Relaxed structures from a DFT study of interstitial H near the interface of orthorhombic Hf0.5Zr0.5O2(100) on amorphous Al2O3

They can include metastable forms and reference structures, such as a clean host or a free molecule. Learned potentials proposed many of the starting structures, and made any amorphous part.

A periodic cell (Al108HHf50O362Zr50, charge +1), relaxed in HSE06:
571
Lattice="11.3553 11.343 0 -11.2586 11.343 0 0 0 24.4208" pbc="T T T"
O 7.158 15.302 0.045
O -7.691 8.174 0.118
O 3.617 8.177 0.118
O -3.774 8.673 0.104
O 7.532 8.681 0.116
O -6.826 10.783 0.097
O 4.478 10.788 0.097
O -5.053 12.941 0.094
O 6.25 12.94 0.096
O -4.146 15.306 0.052
O 1.378 3.394 0.166
O -2.682 6.102 0.164
O 1.426 14.734 0.171
O -6.555 15.84 0.236
O 4.749 15.835 0.234
O -2.63 17.447 0.176
O -1.233 10.069 0.391
O 10.074 10.076 0.397
O -0.175 6.456 0.518
O -9.502 10.988 0.529
O 1.799 10.985 0.53
O -2.267 13.531 0.505
O 9.043 13.529 0.51
O -0.123 17.802 0.531
Zr -4.893 11.106 0.933
Zr 6.415 11.105 0.933
Zr -2.439 4.244 1.141
Zr 4.144 6.385 1.056
Zr -9.351 12.983 1.128
Zr 1.959 12.977 1.127
Zr -2.389 15.588 1.148
Zr 4.192 17.725 1.053
Zr -0.204 8.312 1.224
Zr -0.157 19.662 1.232
Hf 1.073 5.064 1.414
Hf 1.124 16.406 1.42
Hf -3.753 7.208 1.497
Hf -8.062 9.73 1.458
Hf 3.246 9.734 1.455
Hf -1.386 11.957 1.547
Hf -5.721 14.384 1.461
Hf 5.585 14.385 1.464
Hf -3.703 18.553 1.506
Hf 9.92 11.959 1.551
O -7.484 13.171 1.808
O 3.823 13.171 1.811
O -3.152 10.96 1.964
O 8.154 10.961 1.97
O -0.662 4.057 2.085
O 1.538 8.608 2.074
O -0.613 15.399 2.088
O 1.583 19.951 2.085
O -5.382 6.187 2.237
O 5.928 6.185 2.242
O -1.858 7.923 2.415
O -1.809 19.265 2.423
O 0.416 1.141 2.491
O 2.795 5.644 2.522
O -6.221 10.216 2.463
O 5.085 10.218 2.464
O 0.465 12.488 2.49
O 2.844 16.991 2.529
O -3.953 14.757 2.558
O 7.351 14.758 2.56
O -7.453 8.003 2.736
O 3.857 8.002 2.735
O -5.206 12.563 2.703
O 6.101 12.564 2.708
O 1.624 3.401 2.784
O -2.942 5.669 2.792
O 1.673 14.75 2.797
O -2.892 17.013 2.809
O -0.749 10.29 2.872
O -0.701 21.628 2.877
O 0.383 6.418 3.095
O -4.206 8.548 3.097
O 7.101 8.551 3.103
O -8.657 10.945 3.122
O 2.651 10.95 3.119
O 0.433 17.751 3.118
O -1.858 13.118 3.212
O 9.447 13.118 3.217
O -6.376 15.297 3.215
O 4.928 15.298 3.219
Zr -2.513 9.653 3.693
Zr 8.795 9.653 3.7
Zr -6.913 11.977 3.715
Zr 4.394 11.981 3.716
Zr -0.16 2.889 3.772
Zr 2.111 7.43 3.779
Zr -0.111 14.234 3.775
Zr 2.163 18.771 3.789
Zr -4.714 5.129 3.854
Zr -4.668 16.47 3.859
Hf 3.072 4.083 4.104
Hf -1.422 6.366 4.065
Hf -5.978 8.649 4.078
Hf 5.328 8.655 4.079
Hf -10.501 10.891 4.099
Hf 0.806 10.897 4.093
Hf -3.698 13.182 4.062
Hf 7.608 13.185 4.069
Hf 3.122 15.434 4.117
Hf -1.371 17.706 4.08
O -3.566 11.117 4.631
O 7.74 11.118 4.639
O -8.061 13.367 4.633
O 3.242 13.372 4.637
O -1.283 4.341 4.67
O -5.85 6.616 4.709
O 5.471 6.625 4.713
O 0.966 8.866 4.655
O -1.237 15.679 4.678
O 1.008 20.2 4.668
O 0.159 1.28 5.121
O 2.424 5.827 5.119
O -2.079 8.102 5.081
O -6.607 10.388 5.115
O 4.701 10.394 5.118
O 0.212 12.628 5.125
O 2.472 17.173 5.143
O -2.034 19.441 5.086
O -4.312 14.871 5.173
O 6.995 14.878 5.18
O 1.324 3.546 5.406
O -3.2 5.829 5.375
O -7.74 8.122 5.384
O 3.566 8.124 5.38
O -0.915 10.368 5.443
O -5.442 12.635 5.37
O 5.865 12.641 5.377
O 1.37 14.899 5.429
O -3.15 17.163 5.401
O -0.871 21.709 5.451
O -0.165 6.578 5.805
O -4.666 8.862 5.793
O 6.636 8.867 5.801
O -9.203 11.089 5.833
O 2.106 11.098 5.831
O -2.399 13.377 5.82
O 8.902 13.374 5.828
O -6.9 15.649 5.833
O 4.403 15.646 5.849
O -0.122 17.913 5.84
Zr -2.548 4.082 6.402
Zr 4.231 6.362 6.394
Zr -0.289 8.628 6.394
Zr -4.788 10.895 6.376
Zr 6.522 10.904 6.383
Zr -9.306 13.125 6.397
Zr 2.014 13.13 6.4
Zr -2.504 15.41 6.403
Zr 4.289 17.707 6.406
Zr -0.249 19.97 6.405
Hf 0.967 5.142 6.714
Hf -3.53 7.421 6.699
Hf -8.038 9.695 6.734
Hf 3.265 9.7 6.73
Hf -1.266 11.956 6.713
Hf 10.031 11.956 6.721
Hf -5.767 14.214 6.724
Hf 5.554 14.219 6.74
Hf 1.021 16.488 6.742
Hf -3.503 18.768 6.702
O -0.72 3.993 7.305
O -5.212 6.266 7.253
O 6.077 6.265 7.264
O 1.54 8.604 7.304
O -2.989 10.847 7.32
O 8.32 10.825 7.327
O -7.478 13.07 7.307
O 3.838 13.075 7.315
O -0.679 15.359 7.33
O 1.588 19.929 7.321
O 0.46 1.102 7.719
O 2.736 5.668 7.7
O 0.513 12.462 7.729
O -4.003 14.753 7.737
O 2.786 17.019 7.741
O -1.739 19.279 7.747
O -1.772 7.956 7.756
O -6.249 10.209 7.793
O 5.058 10.205 7.795
O 7.319 14.761 7.754
O -2.841 5.674 7.982
O -7.39 7.96 7.998
O 3.904 7.956 7.998
O -0.658 10.209 8.036
O -5.121 12.496 8.03
O 6.202 12.498 8.042
O -2.828 17.014 8.027
O -0.611 21.53 8.048
O 1.615 3.388 8.054
O 1.666 14.739 8.069
O 0.395 6.298 8.448
O -4.12 8.535 8.439
O 7.177 8.519 8.456
O -8.606 10.806 8.502
O 2.709 10.819 8.495
O -1.838 13.128 8.467
O 9.465 13.118 8.485
O -6.351 15.328 8.489
O 4.965 15.334 8.49
O 0.43 17.636 8.535
Zr -0.189 2.863 9.043
Zr -4.648 5.156 8.997
Zr 2.13 7.377 8.998
Zr -6.871 11.933 9.046
Zr 4.453 11.928 9.044
Zr -0.137 14.198 9.044
Zr -4.658 16.497 9.014
Zr 2.194 18.743 9.007
Zr -2.455 9.714 9.073
Zr 8.855 9.702 9.081
Hf -1.408 6.391 9.348
Hf -10.469 10.808 9.293
Hf 0.845 10.806 9.282
Hf -1.409 17.695 9.33
Hf 3.1 3.997 9.364
Hf -5.9 8.606 9.387
Hf 5.376 8.593 9.374
Hf -3.652 13.181 9.364
Hf 7.674 13.186 9.422
Hf 3.172 15.342 9.365
O -5.891 6.551 9.813
O 5.41 6.557 9.84
O 0.957 8.808 9.918
O 0.986 20.119 9.946
O -1.215 4.367 10.008
O -3.557 11.19 9.982
O 7.738 11.167 9.989
O -8.048 13.312 9.955
O 3.267 13.308 9.955
O -1.178 15.695 10.014
O 2.481 5.736 10.232
O 0.238 1.198 10.262
O 0.268 12.522 10.295
O -4.171 14.923 10.306
O 7.112 14.937 10.335
O 2.471 17.07 10.287
O -1.975 8.124 10.406
O -1.9 19.422 10.387
O -3.221 5.899 10.541
O 4.767 10.336 10.511
O -6.541 10.351 10.502
O -0.978 10.434 10.634
O -3.177 17.202 10.632
O 1.323 3.486 10.727
O -7.743 8.07 10.65
O 3.547 8.062 10.658
O 10.319 10.456 10.653
O -5.502 12.71 10.718
O 5.811 12.698 10.719
O 1.39 14.787 10.729
O -4.493 8.923 10.996
O 6.813 8.918 10.984
O -2.32 13.389 11.128
O -0.17 6.615 11.179
O -9.204 10.915 11.192
O 2.133 10.912 11.193
O 8.948 13.345 11.186
O -6.865 15.591 11.215
O 4.442 15.588 11.215
Zr -9.401 12.893 11.53
Zr 1.938 12.874 11.537
O -0.178 17.899 11.541
Zr 4.099 6.276 11.634
Zr -0.216 8.756 11.645
Zr -2.614 15.394 11.621
Zr 4.268 17.654 11.6
Zr -2.675 4.171 11.654
Zr -4.784 10.889 11.706
Zr 6.529 10.879 11.712
Zr -0.169 20.168 11.683
Hf 0.789 5.046 11.9
Hf 1.133 16.368 11.925
Hf -3.44 18.813 11.904
Hf -3.385 7.447 11.955
Hf 3.417 9.527 12.119
Hf -7.892 9.557 12.122
Hf -1.228 11.938 12.135
Hf 10.015 11.94 12.235
Hf -5.956 14.082 12.243
Hf 5.385 14.075 12.229
O -5.346 6.868 12.346
O 5.924 6.829 12.351
O -0.862 4.117 12.667
O 2.352 5.925 12.722
O 8.436 10.604 12.741
O -2.843 10.725 12.718
O -0.734 15.722 12.722
O 1.515 8.54 12.792
O -7.857 13.331 12.759
O 3.472 13.312 12.763
O 2.644 17.235 12.778
O 1.6 19.878 12.769
O 0.365 1.634 12.925
O 0.385 13.049 12.895
O -4.199 14.862 12.947
O 7.16 14.723 12.959
O -2.978 5.729 13.09
O -1.608 8.116 13.121
O -0.152 10.389 13.097
O -1.584 19.41 13.052
O 5.253 9.739 13.157
O -6.079 9.874 13.169
O -5.117 12.319 13.213
O 6.128 12.253 13.214
O -2.716 17.126 13.204
Al -0.99 17.651 13.221
O -0.13 21.678 13.156
O 3.814 7.697 13.415
O -7.44 7.787 13.428
O -3.896 8.296 13.82
O -1.889 13.555 13.812
O -1.887 1.959 13.926
O 1.356 3.872 13.915
Al -5.643 7.813 13.907
Al 5.603 7.812 13.905
O 7.426 8.074 13.927
O -8.43 10.449 13.904
O 2.893 10.434 13.899
Al -0.291 14.406 13.922
O 1.473 15.198 13.861
Al -0.346 2.977 13.957
Al 2.106 7.156 14.049
Al 2.213 18.524 14.024
Al -2.624 9.547 14.09
O -6.859 15.142 14.142
Al 2.876 2.901 14.195
Al 8.675 9.417 14.155
Al 1.215 9.916 14.2
Al 2.975 14.218 14.206
O 4.494 15.112 14.159
O 0.477 17.609 14.202
Al 1.27 21.229 14.23
Al 7.961 14.072 14.374
Al -3.385 14.26 14.383
O 0.308 6.382 14.459
Al -3.613 5.756 14.739
Al -1.124 7.379 14.737
O -5.373 6.094 14.776
O 5.893 6.103 14.796
Al -4.831 11.747 14.85
Al -3.586 17.342 14.797
Al 6.402 11.677 14.858
Al -7.061 9.973 14.998
Al 4.188 9.949 15.057
Al 4.458 5.173 15.212
O 7.632 10.49 15.234
Al 4.536 16.511 15.199
O 2.744 5.818 15.343
O 1.59 8.428 15.288
O -3.504 10.612 15.268
O 1.639 19.731 15.281
O -3.215 4.156 15.399
Al 0.955 4.975 15.406
O -1.265 9.082 15.391
O -3.172 15.676 15.427
Al 1.058 16.349 15.383
O 2.82 17.162 15.353
O 5.251 8.539 15.506
O -5.988 8.561 15.486
O 7.043 13.149 15.495
O -4.244 13.25 15.49
O -8.918 13.414 15.539
O -0.511 3.884 15.584
O 0.778 10.985 15.633
O 2.366 13.454 15.557
O -0.448 15.307 15.554
O -1.515 20.609 15.623
O -2.382 6.623 15.725
O -10.522 10.941 15.667
O -6.215 11.349 15.806
O 5.001 11.356 15.808
H -1.966 18.952 15.752
O -2.381 18.078 15.932
O -8.046 9.926 16.51
O 3.199 9.952 16.548
Al -9.589 12.225 16.518
Al 1.715 12.241 16.52
Al -0.292 9.985 16.593
Al -0.263 21.318 16.637
Al -1.951 4.007 16.651
Al -1.892 15.425 16.656
Al 8.336 10.244 16.859
Al 2.259 19.981 16.941
O 4.42 4.886 16.961
Al -5.17 8.168 17.003
Al 6.096 8.188 17.039
Al 2.195 8.635 16.963
Al -3.093 10.338 16.967
O 4.505 16.249 16.951
O -2.219 2.345 17.247
O 1.154 5.237 17.225
Al 7.388 13.297 17.196
Al -3.915 13.38 17.196
O -2.16 13.736 17.226
O 1.211 16.62 17.209
O -3.437 8.658 17.327
O -4.647 6.477 17.416
O 7.801 8.659 17.447
O -1.487 10.944 17.436
Al 2.905 5.658 17.503
Al -6.956 11 17.492
Al 4.327 11.015 17.51
O 9.86 10.95 17.549
Al 2.979 17.015 17.491
O -4.669 17.833 17.472
Al -2.751 6.894 17.683
O 7.413 11.599 17.729
O 0.507 1.431 17.752
O 3.068 7.377 17.783
O 0.699 9.172 17.813
O -3.928 11.689 17.765
O 0.531 12.743 17.753
O 3.149 18.733 17.774
O 0.766 20.485 17.818
O -5.952 9.43 17.933
O 5.265 9.427 17.943
O -8.468 11.951 17.863
O 2.835 11.992 17.867
O -4.811 14.596 17.908
O 6.524 14.573 17.864
Al -5.346 16.222 17.928
Al 6.01 16.205 17.897
Al -2.769 18.264 17.85
O -2.33 5.09 17.986
O -2.304 16.439 18.037
Al -1.161 1.255 18.166
Al -1.14 12.601 18.155
O -0.984 7.153 18.265
O -0.956 18.487 18.369
Al 0.198 5.848 18.604
Al 0.266 17.206 18.616
O -6.189 11.66 18.993
O 5.131 11.68 18.972
Al -9.607 12.421 19.186
Al 1.698 12.425 19.191
O 3.086 5.34 19.316
Al 0.034 8.338 19.316
O 3.152 16.681 19.301
Al 0.099 19.68 19.34
Al 6.958 11.422 19.439
O 1.195 6.993 19.5
Al -4.372 11.458 19.476
O 1.277 18.341 19.503
Al -6.313 9.217 19.616
Al 4.963 9.211 19.629
O -3.33 6.814 19.721
O -5.415 16.292 19.695
O 5.919 16.287 19.66
O -3.304 18.171 19.749
O -1.148 2.072 19.768
O 1.657 2.83 19.772
O -0.475 4.708 19.767
Al 3.032 7.241 19.781
O -1.102 13.437 19.752
O 1.71 14.173 19.763
O -0.403 16.054 19.776
Al 3.105 18.589 19.768
O -6.317 7.478 19.868
O 4.961 7.476 19.89
O -8.084 9.2 19.851
O 3.192 9.191 19.857
Al -2.28 5.129 19.96
O -10.772 11.185 20.001
O 0.531 11.198 20.007
Al -2.208 16.466 19.978
O -1.482 8.909 20.141
O -2.536 11.496 20.094
O 8.747 11.481 20.154
O -1.418 20.255 20.177
O -3.193 3.686 20.324
Al 3.03 3.875 20.262
Al -5.003 6.46 20.345
O 6.821 12.974 20.338
O -6.825 14.182 20.338
O 4.485 14.187 20.33
O -3.146 15.038 20.34
Al 3.083 15.221 20.253
Al 0.049 3.17 20.409
Al 6.282 6.468 20.367
O -4.913 10.024 20.36
O 6.37 10.015 20.351
Al -6.807 12.426 20.445
Al 4.523 12.429 20.433
O -4.479 12.984 20.373
Al 0.108 14.513 20.408
O -8.485 11.882 20.515
O 2.835 11.877 20.508
Al -4.999 14.732 20.481
Al 6.312 14.724 20.463
Al -1.073 10.599 20.672
Al 10.23 10.609 20.676
Al -2.687 13.302 20.653
Al 8.609 13.286 20.653
Al -9.251 10.24 20.758
Al 2.046 10.246 20.762
O 0.814 8.942 20.98
O 0.888 20.274 20.99
Al -2.406 7.7 21.145
Al -2.351 19.053 21.165
O -1.992 5.994 21.562
O -1.938 17.343 21.57
O 3.023 7.171 21.821
O 3.091 18.507 21.817
O 2.535 15.634 21.943
O 2.489 4.29 21.95
O -3.569 8.717 22.038
O 7.737 8.729 22.048
O -6.258 11.646 21.974
O 5.058 11.652 21.971
O 0.182 2.744 22.122
O -4.89 6.261 22.082
Al -4.99 10.297 22.111
Al 6.326 10.299 22.101
O 0.236 14.085 22.121
O -4.841 17.614 22.099
O -5.05 14.882 22.292
O 6.254 14.877 22.279
Al 0.264 8.111 22.414
O -8.525 10.095 22.43
O 2.779 10.1 22.429
O -1.021 10.559 22.425
O 10.303 10.558 22.432
O -2.543 13.408 22.422
O 8.754 13.411 22.423
Al 0.31 19.465 22.423
O 0.458 6.353 22.453
O 0.51 17.706 22.461
O -6.012 8.894 22.567
O 5.292 8.901 22.569
Al 2.116 5.899 22.657
Al 2.168 17.246 22.653
Al -7.714 8.55 22.807
Al 3.589 8.555 22.809
Al 1.76 2.969 22.914
O -1.448 7.982 22.901
Al 1.814 14.316 22.916
O -1.402 19.328 22.917
Al -4.716 7.783 23.114
Al 6.588 7.795 23.128
Al -7.622 11.485 23.105
Al 3.692 11.49 23.097
Al -1.254 5.998 23.29
Al -1.199 17.345 23.302
Al -1.144 2.464 23.43
Al -2.465 9.577 23.409
Al 8.844 9.586 23.418
O -3.891 10.862 23.406
O 7.416 10.866 23.409
O -8.547 12.939 23.395
O 2.762 12.939 23.395
Al -1.089 13.809 23.432
Al 7.298 13.849 23.375
Al -3.996 13.852 23.383
Al -5.205 16.337 23.419
Al 6.099 16.332 23.409
O -1.274 4.223 23.782
O 0.805 8.933 23.84
Al 0.236 10.672 23.825
O -1.222 15.568 23.786
Al 0.289 22.02 23.831
O 0.854 20.279 23.852
O -0.171 1.093 24.24
O -0.126 12.431 24.236
O -5.387 6.685 24.339
O 2.423 5.83 24.383
O 5.924 6.693 24.351
O 2.471 17.168 24.382
